DFT results

At the HSE06-D3(BJ)//r2SCAN+rVV10 with a ωB97M-V cluster correction level, the etch step (*Ge)GeF3 + HCl(g) → *GeH + GeClF3(g) (HCl breaking the last Ge-Ge back bond; once the site has reacted with 2 F2) on germanium (100) surface in the 2×1 reconstruction with one fluorine atom at each end of every dimer (1.28 nm² surface cell) (remark: r2SCAN+rVV10 missed its lab check on barriers; may include the relief of strain in an etched pit; other bonds change too) shows a backward barrier from the surface-bound products of 0.83 eV.

According to DFT (PBEsol), a random distribution of Zn on the Rh sublattice of cubic metallic rhodium in Fm-3m (defect-to-lattice-site ratio 2.9:100) has an RMS atomic displacement from lattice sites of 0.01 Å and a largest principal strain against the perfect crystal at equal volume, in any cell, uncertain by up to 2 points of 0.1 %.